DFT results

Formula & Symmetry & Functional & Result \\
\hline
PtCu$_{2}$Al & No. 166 & PET-OMat-S (machine-learned potential) & elastic stiffness coefficient c$_{44}$ 36.54 GPa \\
AgInOSe & No. 25 & DFT (LDA) & DOS within ~0.2 eV of E$_{F}$ 0.240 states/eV per atom; Fermi-surface average of v$_{F}$ 4.130 10⁵ m/s \\